Calculations on Ga₂Al₂B₂Sb₃P₃ [C2] with DFT-PBEsol yield a formation energy from the elements of 0.00 eV per atom. With SCAN, we obtain for Ti₆TeSe₃ [Amm2] (remark: doubtful: it includes the strain energy of another functional's geometry) a formation energy from the elements of -0.91 eV per atom. Calculations on antiperovskite Li₃SeF with DFT (LDA) yield a formation energy from the elements of -1.99 eV per atom. Calculations on Zr₄AgCu [P4/mmm] with hybrid DFT (HSE06) yield a formation energy from the elements of -0.12 eV per atom. Calculations on HfZr2C2 [R-3m] with optB88-vdW (remark: doubtful: it includes the strain energy of another functional's geometry) yield a formation energy from the elements of -0.90 eV per atom. Calculations on CsScS₂ [P6₃/mmc] with revTPSS (remark: doubtful: it includes the strain energy of another functional's geometry) yield a formation energy from the elements of -1.79 eV per atom. With SCAN+rVV10, we obtain for ScZr₂Ga₆ [P6/mmm] (remark: doubtful: it includes the strain energy of another functional's geometry) a formation energy from the elements of -0.65 eV per atom. With PET-MAD-S 1.6 (machine-learned potential), we obtain for Zn₆SeTe₅ [Pmm2] a formation energy from the elements of -0.63 eV per atom. Calculations on Cs₃NaMoWO₈ [P3m1] with WC (remark: doubtful: it includes the strain energy of another functional's geometry) yield a formation energy from the elements of -2.18 eV per atom. Calculations on Ga₃Al₂Bi₃Sb₂ [C2] with PET-OMat-S (machine-learned potential) yield a formation energy from the elements of -0.01 eV per atom. With DFT-PBEsol, we obtain for TaPd [P4/mmm] a formation energy from the elements of -0.32 eV per atom. With DFT (r2SCAN), we obtain for Ga₂SeTe₂ [Imm2] a formation energy from the elements of -0.49 eV per atom. Calculations on RbKAuBi [P21/m] with hybrid DFT (HSE06) (remark: doubtful: it includes the strain energy of another functional's geometry) yield a formation energy from the elements of -0.47 eV per atom. Calculations on GaAl₂P₂N [Imm2] with PET-OMat-S (machine-learned potential) yield a formation energy from the elements of -0.51 eV per atom. With DFT-PBEsol, we obtain for Ga₅N₃Sb₂ [R3m] a formation energy from the elements of -0.20 eV per atom. With DFT-PBEsol, we obtain for MgAl₂O₄ [Cmcm] a formation energy from the elements of -2.96 eV per atom. Measurements on MgAl2O4 (spinel, Fd-3m) find a formation enthalpy of -553.1 kcal/mol (298.15 K, equilibrium).